Simulation summary

## Hf4Cd2N(100) surface (Fd-3m, #227)
r2SCAN+rVV10 results
γ_surf: 1.8 J m-2

## zinc-blende iron mononitride(331) surface, ISPIN = 1
r2SCAN results
γ_surf: 1.8 J m-2